Computed values

InGa₄PAs₄ in R3m, #160, at 2 GPa | HSE | relative change in volume ΔV/V0 -2.638 %
nitrogen in C2/m, #12, at 2 GPa | HSE06+D3 | relative change in volume ΔV/V0 -21.43 %
Ce₂GeCl₂ in P3̄m1, #164, at 6 GPa | rev-vdW-DF2 | relative change in volume ΔV/V0 -13.09 %
InAl₅As₄P₂ in P3m1, #156, at 4 GPa | HSE | relative change in volume ΔV/V0 -4.593 %
SrAu₂Ga₂ in P4/nmm, #129, at 1 GPa | r²SCAN | relative change in volume ΔV/V0 -1.223 %
YRh₂B₂C in I4/mmm, #139, at 5 GPa | r²SCAN | relative change in volume ΔV/V0 -2.207 %
BaAu₂Al₂ in P4/nmm, #129, at 1 GPa | r²SCAN | relative change in volume ΔV/V0 -1.345 %
ThCr₂Ge₂ in I4/mmm, #139, at 2.5 GPa | GGA-PBEsol | relative change in volume ΔV/V0 -1.951 %
Sn₂GeS₆ in R3̄, #148, at 2 GPa | r2SCAN+rVV10 | relative change in volume ΔV/V0 -5.422 %
γ-manganese sulfide, at 4.5 GPa | GGA-PBEsol (remark: not the ground state) | relative change in volume ΔV/V0 -9.197 %
Cd₂TeSO₈ in P4̄m2, #115, at 0.5 GPa | GGA-PBEsol (remark: doubtful: the cell may not be fully relaxed) | relative change in volume ΔV/V0 -1.902 %
In₂GaTe₂S in P4mm, #99, at 1 GPa | r2SCAN+D3(BJ) | relative change in volume ΔV/V0 -3.223 %